Calculated properties

optB88-vdW//rev-vdW-DF2 predicts that the surface reaction HCl* + O* → OH* + Cl* on the Al/Rh-terminated RhAl(110) surface (remark: the same calculation in rev-vdW-DF2 missed its lab check; no saddle, as the path falls straight to the products; the top lies below the separated reactants or products) has a peak energy of the proposed reaction pathway with respect to the separately adsorbed reactants of -0.08 eV. optB88-vdW//rev-vdW-DF2 predicts that the reaction HCl* + O* → OH* + Cl* on Mo/N-terminated β-Mo2N(001) (remark: the same calculation in rev-vdW-DF2 missed its lab check; no saddle, as the path falls straight to the products) has a peak energy of the proposed reaction pathway with respect to the separately adsorbed reactants of 0.04 eV.